## trigonal Y2Pd4In3 (P-3m1)
SevenNet-l3i5 (machine-learned potential) results
formation energy from the elements: -0.7 eV/atom

## monoclinic In5BP4Sb2 (Cm)
HSE06 results
remark: doubtful: it includes the strain energy of another functional's geometry
formation energy from the elements: -0.1 eV/atom

## monoclinic Sr2CuP2O8 (C2/m)
PBEsol results
formation energy from the elements: -2.5 eV/atom

## trigonal ZrPt2Se3Te3 (P3m1)
r²SCAN+rVV10 results
formation energy from the elements: -0.6 eV/atom

## tetragonal Nb5Se4 (I4/m)
HSE06 results
formation energy from the elements: -0.8 eV/atom

## orthorhombic Nb2Pt5Al (Pmmm)
WC results
remark: doubtful: it includes the strain energy of another functional's geometry
formation energy from the elements: -0.5 eV/atom

## trigonal AlB2P2Sb (P3m1)
MS2 results
remark: doubtful: it includes the strain energy of another functional's geometry
formation energy from the elements: -0.1 eV/atom

## orthorhombic Rb6O2ClBr (Cmmm)
r²SCAN results
formation energy from the elements: -1.5 eV/atom